With LAK ΔSCF on r2SCAN geometries, we obtain for an O atom (neighbours In at 2.06 Å (which has 4 O), In at 2.16 Å (5 O), Zn at 2.16 Å (4 O), In at 2.34 Å (6 O); 2.42 Å from the defect) at an O vacancy (charge +2; the missing O was bonded to 2 In and 2 Zn; nearest metals Zn at 1.9 Å, Zn at 2.3 Å, In at 2.3 Å, In at 3.0 Å and Zn at 3.3 Å) in amorphous InGaZnO4 of low density (4.75 g/cm³) (remark: not checked against measurements; a learned potential made the glass; the structure isn't a minimum in HSE06; includes a lasting rearrangement of the glass; without the cell's charged background, about 0.2 eV higher per unit of positive charge) a XPS chemical shift ΔEb of the O 1s level relative to its mean in the defect-free film of -0.06 eV.